| crystal | case | theory | remark | result |
|---|---|---|---|---|
| O vacancy in an W(110)–a-SiO2–W(110) sandwich containing 1.8 surplus O atoms per nm² | N = 8.8×10¹³ cm⁻², a-SiO2 site coordinated to 2 Si, 3.8 Å from the electrode's outermost plane at interface 2 | LAK | one site in one model; includes a wider rearrangement of the stack; not checked against measurements | formation energy at the electrode's Fermi level (against O2 molecules) 5.54 eV; scavenging energy to move this site's O into the electrode (negative if favourable) (between the electrode's inner atoms) 6.24 eV; energy to move this site's O to the nearer interface (negative if favourable) 1.48 eV |
| interstitial O in a stack of amorphous HfO2 between Ti3AlC(001) electrodes | 1.8 Å from the electrode's outer plane at interface 2, 7.2×10¹³ per cm² | LAK | one site in one model; not checked against measurements | formation energy at the electrode's Fermi level (against O2 molecules) -5.45 eV |
| extra O atom at an interstitial site in a stack of monoclinic HfO2(001) between TaC(001) electrodes | 3.9 Å into the electrode, measured from interface 2, 7.5×10¹³/cm² | HSE | one site in one model; not checked against measurements | formation energy at the electrode's Fermi level (against O2 molecules) 1.49 eV |
| a Mo vacancy in a stack of amorphous Al2O3 between Mo(110) electrodes with 6.2 more O per nm² | 4.4 Å inside the electrode from interface 1, at a site bonded to 14 Mo, 8.9×10¹³ per cm² | HSE | one site in one model; a hybrid's energy for a metal is a doubtful reference; not checked against measurements | formation energy at the electrode's Fermi level (against bcc Mo) 3.57 eV |
| interstitial H in a TiN(001)/m-ZrO2(010)/TiN(001) stack with an excess of 5.5 O per nm² | monoclinic ZrO2 side of interface 1, 7.6 Å from the outer electrode plane, sheet density 9.2×10¹³ cm⁻² | HSE | one site in one model; only one void was searched; not checked against measurements | formation energy at the electrode's Fermi level (against H2 molecules) 0.85 eV |
| Si on Ti's site in a stack of orthorhombic Hf0.5Zr0.5O2 between TiN(111) electrodes with 5.6 more O per nm² | in the electrode's outer plane at interface 1, at a site bonded to 3 N + 3 O, 6.3×10¹³ per cm² | LAK | one site in one model; not checked against measurements | formation energy at the electrode's Fermi level (against Si and hcp Ti) 4.14 eV |
| O interstitial in a TiN(001)/monoclinic HfO2(010)/TiN(001) stack | at interface 1, 2.1 Å away from the last atomic plane of the electrode, 9.4×10¹³ cm⁻² | r²SCAN | one site in one model; the defect moves or rebonds away from this site; includes another atom's leaving its site; includes a wider rearrangement of the stack; not checked against measurements | formation energy at the electrode's Fermi level (against O2 molecules) -6.12 eV |
| F_O in the TaN(001)/a-Al2O3/TaN(001) stack | 2.0 Å from the terminating plane of the electrode at interface 1, local bonding 2 Al + 1 Ta, density per area 8.0×10¹³ cm⁻² | HSE | one site in one model; not checked against measurements | formation energy at the electrode's Fermi level (against F2 molecules and O2 molecules) 0.70 eV |
| Al-substituted Hf site in an a-HfO2 stack with W(110) electrodes on both sides and 6.2 more O per square nanometre | N = 8.8×10¹³ cm⁻², a-HfO2 site coordinated to 7 O, 9.3 Å from the electrode's outermost plane at interface 2 | HSE | one site in one model; a hybrid's energy for a metal is a doubtful reference; not checked against measurements | formation energy at the electrode's Fermi level (against fcc Al and hcp Hf) 0.47 eV |
| Al substituting for Hf in a stack of monoclinic HfO2(010) sandwiched between Mo(110) electrodes with 5.6 extra O atoms/nm² | 7-fold O-coordinated site in m-HfO2, 3.3 Å from the electrode's outermost plane at interface 1, 9.4×10¹³ cm⁻² | GGA-PBEsol | one site in one model; includes another atom's leaving its site; not checked against measurements | formation energy at the electrode's Fermi level (against fcc Al and hcp Hf) 2.03 eV |
| H on O's site in a stack of amorphous SiO2 between TaN(001) electrodes with 4.0 more O per nm² | 2.6 Å from the electrode's outer plane at interface 1, at a site bonded to 1 Si + 1 Ta, 8.0×10¹³ per cm² | LAK | one site in one model; not checked against measurements | formation energy at the electrode's Fermi level (against H2 molecules and O2 molecules) 4.92 eV |
| substitutional N on the O site in the W(001)/orthorhombic Hf0.5Zr0.5O2/W(001) stack | in Hf0.5Zr0.5O2 (orthorhombic), d = 9.0 Å from the outer electrode plane at interface 2, bonded neighbors 1 Hf + 2 Zr, 7.5x10^13 cm^-2 | LAK | one site in one model; includes a wider rearrangement of the stack; not checked against measurements | formation energy at the electrode's Fermi level (against N2 molecules and O2 molecules) 3.64 eV |
| vacancy on an O site in a stack of amorphous Al2O3 with TiN(001) electrodes on both sides | N = 8.6×10¹³ cm⁻², a-Al2O3 site coordinated to 3 Al, 5.4 Å from the electrode's outermost plane at interface 1 | HSE | one site in one model; includes a wider rearrangement of the stack; a lone defect's would differ; not checked against measurements | formation energy at the electrode's Fermi level (against O2 molecules) 4.92 eV; scavenging energy to move this site's O into the electrode (negative if favourable) (on an inner site of the electrode's N, which is pushed towards the interface or into it) 5.78 eV; scavenging energy to move this site's O into the electrode (negative if favourable) (in a vacancy of N that the electrode already has) 0.89 eV; energy to move this site's O to the nearer interface (negative if favourable) -0.12 eV |
| substitutional N at the O site in an amorphous HfO2 stack between TaN(001) electrodes with 4.8 extra O/nm² | 2.1 Å from the terminating plane of the electrode at interface 1, local bonding 2 Hf + 1 Ta, density per area 8.0×10¹³ cm⁻² | HSE | one site in one model; includes a wider rearrangement of the stack; not checked against measurements | formation energy at the electrode's Fermi level (against N2 molecules and O2 molecules) 2.94 eV |
| O vacancy in a stack of amorphous HfO2 and amorphous SiO2 between TiN(001) electrodes with 1.7 more O per nm² | distance 2.0 Å to the electrode's outermost atomic plane, interface 2 with amorphous SiO2, bonds to 1 Si + 1 Ti, 8.6×10¹³ cm⁻² | LAK | one site in one model; not checked against measurements | formation energy at the electrode's Fermi level (against O2 molecules) 5.65 eV; scavenging energy to move this site's O into the electrode (negative if favourable) (between the electrode's inner atoms) 7.38 eV; scavenging energy to move this site's O into the electrode (negative if favourable) (in a vacancy of N that the electrode already has) 1.17 eV; energy to move this site's O to the nearer interface (negative if favourable) 2.89 eV |
| interstitial O in a stack of amorphous Al2O3 between W(110) electrodes with 6.2 more O per nm² | 3.3 Å into the electrode, measured from interface 1, 8.8×10¹³/cm² | HSE | one site in one model; not checked against measurements | formation energy at the electrode's Fermi level (against O2 molecules) 0.76 eV |